Simulation summary

Hf4S2Se5Te [Pm, No. 6] was studied in rMS-RPBEl, where its calculated occupied-unoccupied gap equals 0.000 eV.
Within r²SCAN+SOC, In2NP [Pmm2, No. 25] is found to have a calculated occupied-unoccupied gap of 0.000 eV.